Formula, System, Theory, Remark, Result
"•As≡Ga2Al dangling bond with an added H, near the Al2O3/GaAs(001) interface with As termination", "depth 1.0 Å in GaAs from interface 2, between its lower As-terminated (001) face and Al2O3", TASK, one site in one model; one charge is only metastable; a lower structure may be missing; a nearby site is lower; a lower state of another sort isn't counted; the same calculation in HSE06 missed its lab check, Fermi level position above the GaAs VBM where the stable charge state changes between +1 and 0 -0.84 eV
gallium vacancy near the interface of HfO2 with the (110) surface of GaAs, "d = 7.1 Å from interface 2 into GaAs, bottom (110) face of GaAs facing HfO2, 4-fold As coordination", TASK, one site in one model; the same calculation in HSE06 missed its lab check, Fermi level position above the GaAs VBM where the stable charge state changes between -2 and -3 0.64 eV